Calculated properties

Calculations on an O atom (in C2H7HfO3; bonded to H and Hf) of the adsorbed product of the step O-Hf(OMe)3* + H2O → O-Hf(OH)(OMe)2* + MeOH (earlier: Hf(OMe)4 monomer binds at O-H and loses OMe as MeOH) on hydroxylated m-HfO₂(1̄11) slab with 2.3 singly coordinated and 2.3 bridge-bonded OH groups per nm² of surface (adsorption density 0.76 nm⁻²) with r2SCAN on r2SCAN+rVV10 geometries (remark: the product may have lower forms) yield a ground-state Bader charge of O of -1.32 e, an O Bader charge (core-hole state, incl. hole charge) of -0.78 e and a gain in QTAIM electron population of the adsorbate due to the core hole (exaggerates the charge transfer) of 0.24.